According to binary-encounter-Bethe (BEB) theory on G0W0 levels//ωB97X-D3(BJ), gaseous SnMe3(OiPr) (name: isopropoxotrimethyltin) (remark: not checked against measurements) has an electron energy E_max at peak ionization cross section of 72 eV.
According to HSE06, a complex of an Y-on-Hf substitution and a Mg-on-Hf substitution in HfZrO₄ (space group Pc) (polar orthorhombic phase, Hf and Zr in alternate (001) planes, charge 0, spin 1/2, about C1 symmetry, nucleus: Y with 7 O at 2.14 to 3.00 Å, part of the defect, 4.48 Å from the atom with the most spin) (remark: a lower, rearranged state exists; the isotropic part lacks core polarization) has a smallest-magnitude principal value of the ⁸⁹Y hyperfine tensor of 0.13 MHz, an intermediate-magnitude principal component of A(⁸⁹Y) of -0.14 MHz and a ⁸⁹Y HFC principal value (largest in magnitude) of 0.17 MHz.
At the ωB97M-V//ωB97X-D3(BJ) level, gaseous V(vinyl)4⁻ (anion of: tetravinylvanadium) shows a ground-state multiplicity of 3.
At the harmonic transition-state theory on rev-vdW-DF2 level, MoO₂F₂(ads) → MoO₂F(ads) + F(ads) on Mo(110) at a CO precoverage of 10.7 nm⁻² (in-plane cell area 1.12 nm²) (remark: this method missed its lab check on clean surfaces' barriers; the barrier may be too high, as the path starts above the reactants' lowest state; the layer rearranges into a higher form than its reference, and a lower one may exist; any barrier to entering the layer is left out; may be too fast, as any rise to the separated fragments isn't counted) shows a log10 of the reactive sticking coefficient at 300 °C, neglecting site blocking by the layer of 0.0.
At the PW6B95-D3(BJ)//ωB97X-D3(BJ) level, the gas-phase reaction Ga(CH₃)₂I + HI → Ga(CH₃)I₂ + CH₄ (remark: the same calculation in ωB97M-V missed its lab check on activation energies) shows an activation enthalpy at 298 K relative to the separated reactants on the singlet surface of 33.0 kJ mol⁻¹.
According to r2SCAN, F at an interstitial site in amorphous In-Ga-Zn oxide (In:Ga:Zn = 3:2:1 at. ratio) (fluoride-type F with two In nearest neighbors (2.16, 2.26 Å), defect in the -1 state) (remark: a learned potential made the glass) has a highest local vibrational mode frequency of the defect (harmonic, frozen host) of 373 cm⁻¹ and a Bader charge q_Bader of that F of -0.80 e.
According to r²SCAN with HSE06 band edges, Bi on Dy's site in Dy2O3 (space group Ia-3) (on the 8a site with 6 O neighbours at a mean 2.28 Å) (remark: a further charge may be stable) has a maximum stable charge state, q_max of 2 e and a lowest stable defect charge state of -2 e.
According to rev-vdW-DF2, the reaction SiHOC(CF3)(CHC(CF3)(O))* → SiOC(CF3)(CHC(CF3)(O))* + H* on Cu(111) (remark: this method missed its lab check; a lower path, on which other bonds change too, may exist) has an activation energy (E_a) relative to the adsorbed reactant state of 0.66 eV.
At the LAK on r²SCAN geometries level, an O atom (bonded to 4 In; 3.57 Å from the defect) at an O vacancy holding one H (charge +1; as H on metal; the missing O was bonded to 4 In; nearest metals In at 2.0 Å, In at 2.3 Å, In at 2.4 Å, In at 2.8 Å and In at 4.0 Å) in In₂O₃ in the amorphous phase (remark: such values missed their lab check; a learned potential made the glass) shows a C_Q (e²qQ/h) of ¹⁷O of -2.49 MHz.
According to HSE06, a complex of a vacant In site and P on the In site in zinc blende InP (charge 0, spin 1/2, about Cs symmetry, nucleus: In with 4 P at 2.55 to 2.57 Å, 2.55 Å from the atom with the most spin) (remark: a lower, rearranged state exists; the isotropic part lacks core polarization) has a smallest-magnitude principal value of the ¹¹⁵In hyperfine tensor of -98.7 MHz, a principal ¹¹⁵In hyperfine coupling constant of intermediate magnitude of -98.9 MHz and a ¹¹⁵In hyperfine A-tensor eigenvalue with the largest absolute value of -104 MHz.
According to r²SCAN+rVV10, the etch step (*O)SiF3 + ClF3(g) → *OClF2 + SiF4(g) (ClF3 breaking the last Si-O back bond; once the site has reacted with 1 HF) on F-terminated α-quartz SiO₂(0001) (9.7 F/nm²) (simulation cell of 1.44 nm²) has a dipole moment change Δμ_z per cell (z pointing out of the surface, after minus before the step, any volatile product removed) of -0.02 e Å.
According to PBEsol ΔSCF on r²SCAN geometries, a complex of a N interstitial and a Hf-on-Al substitution in wurtzite AlN (space group P6₃mc) (charge -2, atom: N with 5 Al at 1.94 to 2.05 Å, 1 Hf at 2.12 Å and 3 N at 2.28 to 2.31 Å, part of the defect) (remark: such values missed their lab check) has a N 1s core-level shift (CLS) referenced to the ideal bulk crystal of -2.89 eV.
At the r2SCAN level, a Ga atom (bonded to 4 O; 3.94 Å from the defect) at interstitial H (charge +1; as a hydroxyl; nearest metals Ga at 2.5 Å, Ga at 2.6 Å, In at 2.7 Å, Ga at 3.2 Å and Ga at 3.4 Å) in amorphous indium gallium oxide with an atomic In:Ga ratio of 1:5 (remark: such values missed their lab check; a learned potential made the glass; includes a lasting rearrangement of the glass) shows a nuclear quadrupole coupling constant C_Q of ⁷¹Ga of 25.5 MHz and an electric-field-gradient (EFG) asymmetry η of 0.24.
According to r²SCAN+rVV10, the etch step (*Si)2SnF2 → the surface without it + SnF2(g) (SnF2 leaving; once the site has reacted with 1 F2; Sn in place of the reacting Si atom) on Si(100)-(2×1), with one F on each dimer atom (1.18 nm² cell) (remark: not checked against measurements; the product is barely a minimum) has a reaction energy, products adsorbed (before desorption) of 1.34 eV.
According to r²SCAN+rVV10, polar orthorhombic (Pca21) HfO2 with Al on 3.12% of the cation sites and H on 1.56% of the anion sites (stress-free, one quasi-random Hf31AlO63H cell) (remark: not checked against measurements) has a computed bandgap (counting any defect levels) of 4.73 eV.
At the RPBE//r²SCAN+rVV10 level, the reaction La(N2H4)2* + 3 Cl* → La vacancy + LaCl3(N2H4)2(g) at a top La atom (originally bonded to 8 Cl) on LaCl₃(101̄0) (surface area of 1.96 nm² per cell) (remark: not checked against measurements; a state may be metastable) shows an etch product desorption energy of 1.39 eV.
According to ωB97M-V/SMD//B3LYP-D4 with no outer waters, aqueous [TiF(OH)(H2O)4]⁺ (octahedral, doublet) has a bond order between titanium and fluorine from Wiberg analysis of 0.63, a Ti–OH Wiberg bond index of 0.90, a lowest Ti–O(H2O) WBI of 0.27 and a Ti–H₂O Wiberg bond order (highest value) of 0.33.
At the LAK on r²SCAN geometries level, a Ga atom (bonded to 4 O at 1.81 to 1.88 Å) (the 3rd highest in coupling of 3 such) in amorphous mixed oxide of indium, gallium and zinc in the atomic proportions 1:3:2 (pristine, quenched model 6) (remark: such values missed their lab check; a learned potential made the glass) shows a nuclear quadrupole coupling constant C_Q of ⁷¹Ga of 11.4 MHz.
According to r²SCAN+rVV10, the band of the antisymmetric deformation of CH3 bonded to C (5 modes per cell) at the reacting site after the step Ru(dmbd)(CO)3 → Ru(dmbd)(CO)2* + CO* (dmbd = 2,3-dimethylbutadiene) on Al(111) (clean) (in-plane cell area of 1.1 nm²) (remark: such values missed their lab check in r2SCAN+rVV10; the product may have lower forms) has a harmonic wavenumber of the lowest mode in the band of 1436 cm⁻¹ and a harmonic vibrational frequency of the band's highest mode of 1497 cm⁻¹.
According to binary-encounter-Bethe (BEB) theory on Hartree-Fock orbitals with an ωB97M-V threshold, gaseous InF3(PMe3) (name: trifluoro(trimethylphosphine)indium) (remark: this method missed its lab check) has a peak electron-impact total ionization cross section (TICS) of 16.7 Å².
According to r²SCAN with HSE06 band edges, a Pb-on-Hf substitution in zircon-type HfSiO₄ has a maximum stable charge state, q_max of 0.00 e and a lowest stable defect charge state of -2 e.
At the r²SCAN-D4/SMD//B3LYP-D4 level, the reaction Br₂ + Si(OH)₂(SiH₃)₂ → SiBr(OH)₂(SiH₃) + SiH₃Br in aqueous solution (pure water as a continuum only, non-dissociated solutes at 1 mol/L) (remark: checked against only a few measurements) shows a reaction free energy at 25 °C of -302.7 kJ mol⁻¹.
At the r2SCAN level, a free-standing 1.39 nm thick (0001) film of Ti (space group P6₃/mmc) (thickness of 6 atomic planes) (remark: magnetic here, unlike the bulk, perhaps spuriously; functionals differ widely on its moments) shows a maximum magnetic moment per atomic site of 0.90 μB, a lowest signed atom-resolved magnetic moment (positive along the largest moment) of -0.28 μB and a sum of local magnetic moments per 6-atom cell of 1.32 μB.
According to PBEsol on r²SCAN+rVV10 geometries, a free-standing (001) slab of polar orthorhombic (Pca21) ZrO₂ with 6 cation layers (polar c axis, 1×2 cell, 2 OH⁻ on the P+ face and 2 H⁺ on the P− face, 2 Y_Zr + 1 V_O per 53 Å² cell, Y in the outermost cation layer of the P− face) (remark: not checked against measurements; includes a lasting rearrangement of the host) has a dopant formation energy with bixbyite Y₂O₃ as source and monoclinic ZrO₂ as sink of -0.324 eV per Y.
According to RPBE//rev-vdW-DF2, I atom on Si-terminated PtSi(011) with axes b < a < c and a PF₃ precoverage of 4.4 nm⁻² (in-plane cell area 1.58 nm²) (remark: the same calculation in rev-vdW-DF2 missed its lab check on clean surfaces; the layer rearranges into a lower form than its reference; an adsorbed state may be short-lived; the search may have missed a lower arrangement of the layer) has an adsorption energy (negative values indicate binding) of -1.38 eV and a change in adsorption energy relative to the clean surface (positive = weaker binding) of 0.94 eV.
At the r²SCAN+rVV10 level, rock salt Al0.67Sc0.33N with Mg on 8.33% of the cation sites and Si on 8.33% of the cation sites (stress-free, one quasi-random Al24Sc16Si4Mg4N48 cell) (remark: this method missed its lab check) shows a relative energy (wurtzite phase = 0) of 129.2 meV per formula unit.
At the r²SCAN on HSE06 geometries level, a complex of a Mg-on-Hf substitution and a Mg-on-Hf substitution in ferroelectric orthorhombic HfO₂ (charge -1, spin 1/2, about C1 symmetry, nucleus: Hf with 7 O at 2.04 to 2.30 Å, 2.3 Å from the atom with the most spin) (remark: this charge is never the stable one; the electron may be partly the host's own; the isotropic part lacks core polarization) shows a ¹⁷⁷Hf isotropic hyperfine parameter a_iso of -7.59 MHz and an axial part (A∥ − A_iso)/2 of the ¹⁷⁷Hf hyperfine tensor of -0.48 MHz.
According to HSE06 ΔSCF on r²SCAN geometries, an O atom (neighbours Ga at 1.89 Å (which has 4 O), Ga at 1.90 Å (4 O), Ga at 1.99 Å (4 O), Zn at 2.48 Å (4 O); 2.62 Å from the defect) at an O vacancy (charge +2; the missing O was bonded to 1 Ga and 3 Zn; nearest metals Ga at 2.2 Å, Zn at 2.7 Å, Zn at 2.8 Å, Zn at 2.8 Å and Zn at 3.1 Å) in amorphous gallium zinc oxide with an atomic Ga:Zn ratio of 1:1 (remark: not checked against measurements; a learned potential made the glass; includes a lasting rearrangement of the glass; without the cell's charged background, about 0.2 eV higher per unit of positive charge) has a XPS chemical shift ΔE_b of the O 1s level relative to its mean in the defect-free film of 1.31 eV.
At the r2SCAN level, polar orthorhombic (Pca21) Hf0.5Zr0.5O2 with Er on 6.25% of the cation sites and compensating vacancies on 1.56% of the O sites ((111) film at -2% biaxial strain, one quasi-random Hf15Zr15Er2O63 cell, uniform polarization reversal through the tetragonal structure) (remark: not checked against measurements) shows a switching barrier E_b of 42.7 meV per formula unit, a ΔE between final and initial polarization states, E_final − E_initial, with dopants kept on their original sites of 17.8 meV per formula unit and a P_s along c (ΔP/2) of 50.5 μC cm⁻².
At the HSE06 level, a Ge vacancy near the SiO₂/Si₀.₅Ge₀.₅(001) interface (Si₀.₅Ge₀.₅ strained to Si) (9.0 Å into Si₀.₅Ge₀.₅ from interface no. 2, site having 2 Ge and 2 Si atoms as bonding partners) (remark: one site in one model; one charge is only metastable; a nearby site is lower; a lower state of another sort isn't counted; the defect moves or rebonds away from this site; not converged with the cell's size; this method missed its lab check; includes rebonding) shows an ε_vert(-2→-3) − E_VBM(Si₀.₅Ge₀.₅) of 1.37 eV, an E_rel (q: -2 → -3, after the vertical transition) of 0.31 eV, an ε_vert(-3→-2) − E_VBM(Si₀.₅Ge₀.₅) of 0.93 eV, an E_rel (q: -3 → -2, after the vertical transition) of 0.13 eV and a mass-weighted structural difference between the equilibrium geometries in charge states -2 and -3 of 15.7 amu^½ Å.
According to PBEsol on HSE06 geometries, Ti on Ga's site with added H (charge +2; 2.7 Å into the amorphous InGa3Zn2O8 from the interface; nearest its centre are O at 1.1 Å, H at 1.4 Å and Ti at 1.4 Å) in a stack of amorphous HfO2 on amorphous InGa3Zn2O8 (remark: atoms' shifts narrowly missed their lab check; one small model of the interface; includes a wider rearrangement of the stack) has an initial-state Ga 2p core-electron binding energy shift (ΔCEBE) induced by the defect on one atom lying 2.8 Å from its centre, the lower in value of 2 classes at that radius of -0.01 eV, a change in Ga 2p binding energy on introducing the defect (initial-state model, single atom, higher in value of 2 kinds of site 2.8 Å from the defect centre) of 0.26 eV, an initial-state O 1s core-electron binding energy shift (ΔCEBE) induced by the defect on one atom lying 2.8 Å from its centre, the lower in value of 2 classes at that radius of -0.01 eV, a change in O 1s binding energy on introducing the defect (initial-state model, single atom, higher in value of 2 kinds of site 2.8 Å from the defect centre) of 0.25 eV, a defect-induced Hf 4f core-level binding-energy shift without final-state effects, for an individual atom 2.8 Å from the defect centre of 0.26 eV and a defect-induced O 1s core-level binding-energy shift without final-state effects, for an individual atom 3.1 Å from the defect centre of -0.21 eV.
At the HSE06 level, As on Si's site next to interstitial H in 4H-SiC (space group P63mc) (on the quasi-cubic site of Si, net spin 0 μB at charge +2 and 1 μB at charge +1, in a metastable form at charge +2) (remark: one charge is never the lowest (negative U); the pair isn't bound at some charges) shows a (2+/+) charge transition level above the VBM of 1.71 eV and a (2+/+) charge transition level below the CBM of 1.43 eV.